First-principles data

r2SCAN meta-GGA run on zinc-blende GaP [F-43m], vanadium (V, which isn't a vacancy) on Ga's site finished: d_min(V–P), q = 0 = 2.37 angstrom, V displacement from the ideal lattice site, charge state 0 = 0.06 angstrom, d_min(V–P), q = -1 = 2.38 angstrom, V displacement from the ideal lattice site, charge state -1 = 0.09 angstrom